DFT results

DFT (r2SCAN) gives the Mössbauer hyperfine parameters of 121Sb in tetragonal YFe4Sb2 in #136 a Sb Mössbauer shift δ (w.r.t. InSb) of 2.36 mm/s, an electric quadrupole interaction parameter eQV_zz for antimony of -4.68 mm/s, an antimony electric field gradient (Vzz) of 10.7 ×10²¹ V/m² and a η of the EFG at Sb of 0.30.

DFT (r2SCAN) gives NaCuSnO3 in Pnma a cell volume per atom of 13.6 Å³ per atom.

DFT (r2SCAN) predicts that monoclinic AuO in #14 has a bulk modulus K of 90 GPa.

hybrid DFT (HSE06) gives SrCuCo2F8 in Cmmm a magnitude of the largest Co magnetic moment within atomic spheres of 2.65 μB and a magnitude of the largest Cu magnetic moment within atomic spheres of 0.83 μB.

DFT (r2SCAN) predicts that tetragonal Nb2OsPtSn2 in #122 has a shortest Nb–Os bond length of 2.66 Å and a shortest Pt–Sn bond length of 2.70 Å.

r2SCAN+U gives trigonal Cs3Rb2NpF9 in #164 a fully spin-polarised energy range at the top of the valence band of 1.05 eV and an energy of the other spin channel's band edge above the conduction band minimum of 0.24 eV.

DFT (r2SCAN) gives tetragonal CaNi2Ga2B in #123 a wavelength at the reflectance minimum of 440 nm and a reflectivity at the dip of 41 %.

DFT (r2SCAN) predicts that orthorhombic YCu6Au6 in #71 has an yttrium 4d occupation number per atom of 2.1, a band center ε_4d − EF of occupied Y states of -3.55 eV, a copper 3d occupation number per atom of 9.8, a band center ε_3d − EF of occupied Cu states of -2.73 eV, a gold 5d occupation number per atom of 9.7 and a band center ε_5d − EF of occupied Au states of -4.79 eV.